Compound	Space group	System	Theory	Remark	Result
4H-silicon carbide	-	Cl on the C site paired with vanadium on the Si site, 4H polytype, charge +1, spin 3/2, on the quasi-cubic site of C and the quasi-cubic site of Si, about Cs symmetry, nucleus: Si with 3 C at 1.83 to 1.84 Å, 1 Cl at 2.55 Å and 2 Si at 2.61 to 2.63 Å, 4.05 Å from the atom with the most spin	PBEsol on HSE06 geometries	-	local spin population from Voronoi analysis 0.284 electrons
HfZrO4	Pc	Si on Hf's site next to W on Hf's site, polar orthorhombic phase, Hf and Zr in alternate (001) planes, charge 0, spin 1, about C1 symmetry, nucleus: Hf with 7 O at 2.03 to 2.30 Å, 3.74 Å from the atom with the most spin	DD-PBE0 on HSE06 geometries	-	local spin population from Voronoi analysis 0.012 electrons
wurtzite gallium nitride	-	Ca-Mn pair (CaGa–MnGa), charge 0, spin 3/2, about Cs symmetry, nucleus: Mn with 4 N at 1.77 to 1.93 Å, part of the defect and with the most spin	DD-PBE0 on HSE06 geometries	-	local spin population from Voronoi analysis 2.920 electrons
baddeleyite-type hafnium oxide	-	La-Si pair (LaHf–SiHf), charge 0, spin 1/2, about C1 symmetry, nucleus: Si with 5 O at 1.67 to 1.84 Å, part of the defect, 2.99 Å from the atom with the most spin	DFT-HSE06	a lower, rearranged state exists	local spin population from Voronoi analysis -0.003 electrons; spin-up minus spin-down s occupation in the atom's PAW sphere -0.002 electrons; p-projected spin magnetization within the atom's PAW sphere -0.003 electrons; d-orbital spin population in the atom's PAW sphere 0.001 electrons